Computed values

InN (space group P-6m2) / LDA (remark: doubtful: the cell is unstable against strain in DFT) / elastic constant C11 291.5 GPa / elastic constant C12 110.1 GPa / elastic constant C13 47.75 GPa / elastic constant C33 504.3 GPa / elastic constant C44 -33.94 GPa
PtRu (space group Pm-3m) / r²SCAN (remark: doubtful: the cell is unstable against strain in DFT) / elastic constant C11 156.0 GPa / elastic constant C12 345.9 GPa / elastic constant C44 195.3 GPa
Cl5MnNa3 (space group I4/mcm) / r²SCAN (remark: doubtful: the cell is unstable against strain in DFT) / elastic constant C11 26.38 GPa / elastic constant C12 12.83 GPa / elastic constant C13 12.97 GPa / elastic constant C33 23.07 GPa / elastic constant C44 -9.94 GPa
F6ReSr (space group R-3m) / SevenNet-0 (machine-learned potential) / elastic constant C11 60.52 GPa / elastic constant C12 85.35 GPa / elastic constant C13 41.17 GPa / elastic constant C33 85.28 GPa / elastic constant C44 2.45 GPa
BaCaLa2S5 (space group I4/mcm) / PET-OMat-S (machine-learned potential) / elastic constant C11 78.58 GPa / elastic constant C12 33.43 GPa / elastic constant C13 30.45 GPa / elastic constant C33 96.39 GPa / elastic constant C44 -18.31 GPa
cubic Laves phase Co2Sc / r²SCAN (remark: doubtful) / elastic constant C11 112.4 GPa / elastic constant C12 149.2 GPa / elastic constant C44 32.08 GPa
Sr2Y2O5 (space group P4/mmm) / SevenNet-l3i5+D3(BJ) (machine-learned potential) (remark: doubtful: the cell is unstable against strain in DFT) / elastic constant C11 121.5 GPa / elastic constant C12 165.8 GPa / elastic constant C13 53.46 GPa / elastic constant C33 124.2 GPa / elastic constant C44 24.77 GPa
LaLi3Al2 (space group P6/mmm) / HSE12s (remark: doubtful: the cell is unstable against strain in DFT) / elastic constant C11 7.69 GPa / elastic constant C12 93.28 GPa / elastic constant C13 10.06 GPa / elastic constant C33 72.29 GPa / elastic constant C44 28.98 GPa